formula, symmetry, system, theory, remark, formation energy E_f [eV]
Ga2Ru3La5, I2_13, "Va_{La}^{×} (16-fold site), 40-atom cell, from the pure elements", DFT-r2SCAN, doubtful, 2.82
Cu3IrMg4, P4/mmm, "Va_{Cu}^{×} (site 1 of 3), 32-atom cell, from the pure elements", vdW-DF-cx, doubtful: it includes the strain energy of another functional's geometry, 0.62
Pd2BaGe, P6_3/mmc, "Va_{Pd}^{×}, 32-atom cell, from the pure elements", DFT-HSE06, doubtful: it includes the strain energy of another functional's geometry, 1.22
Al3VZr2, R-3m, "neutral vanadium-on-Al antisite defect, 24-atom cell, from the pure elements", DFT-PBEsol, -, 0.74
AlPtY2, P4/mmm, "Pt_{Al}^{×}, 32-atom cell, from the pure elements", DFT-PBEsol, -, -1.18
ordered MoS1.75Se0.25, P3m1, "Va_{Mo}^{×} (site 4 of 4), 36-atom cell, from the pure elements", MACE-MPA-0 (machine-learned potential), doubtful: it includes the strain energy of another functional's geometry, 5.45
GeSb2Te4, -, "neutral Ge-on-Te antisite (next to 3 Sb) in a sheet, 28-atom cell, from the pure elements", DFT (LDA), doubtful: it includes the strain energy of another functional's geometry, 1.42
Mo5Nb3CN7, Pm, "Va_{Nb}^{×} (site 1 of 3), 32-atom cell, from the pure elements", PET-OMat-S (machine-learned potential), -, 1.78
Ga4AgIr3La2, P-4m2, "Ir_{i}^{×}, 30-atom cell, from the pure elements", SevenNet-l3i5 (machine-learned potential), -, 0.83
ordered In0.5Ga0.375Al0.125Se, P-42m, "Va_{Se}^{×} (next to 2 Ga), 32-atom cell, from the pure elements", DFT (LDA), doubtful: it includes the strain energy of another functional's geometry, 2.14
Ni2MoTi3, P4/mmm, "Va_{Ti}^{×} (next to 8 Ni and 6 Ti), 24-atom cell, from the pure elements", MACE-MPA-0 (machine-learned potential), -, 2.14
InAu2Pd, I-4m2, "Pd_{In}^{×}, 32-atom cell, from the pure elements", PET-MAD-S 1.6 (machine-learned potential), -, 0.56